Simulation summary

With LAK ΔSCF on r2SCAN geometries, we obtain for an O atom (bonded to 3 Ti at 2.19 to 2.21 Å and 2 Zr at 2.32 to 2.39 Å; 3.0 Å from the defect's centre; 1.4 Å outside the electrode's outer plane that the polarization points away from) at C on O's site (1.4 Å outside the electrode's outer plane that the polarization points away from) in a stack of orthorhombic-phase Hf<sub>0.5</sub>Zr<sub>0.5</sub>O<sub>2</sub> with TiN(111) top and bottom electrodes and 5.6 O atoms added per nm² (remark: atoms' shifts narrowly missed their lab check; one small model of the interface; the oxide has a head-to-head domain wall; the shift's zero is unsure by a few tenths of an eV) a core-level O 1s binding-energy shift (relative to the mean line 3 to 5.5 Å from the metal in the orthorhombic Hf0.5Zr0.5O2 without the defect) of -0.47 eV.